tetragonal SrRuSi<sub>3</sub> in I4mm | r²SCAN | mean Bader charge on strontium atoms 1.34 e | mean Bader charge on ruthenium atoms -1.28 e | mean Bader charge on silicon atoms -0.02 e